Computed values

The Ge–C complex (Ge_C–C_i) in C in Fd-3m, #227 (charge -1, spin 1/2, about Cs symmetry, nucleus: Ge with 5 C at 1.80 to 2.08 Å, part of the defect, 2.43 Å from the atom with the most spin) was studied in r2SCAN on HSE06 geometries, where its germanium-73 quadrupole coupling constant (QCC) equals 24.4 MHz and its ∫(ρ↑ − ρ↓) dV over the atom's Voronoi cell equals 0.003 electrons.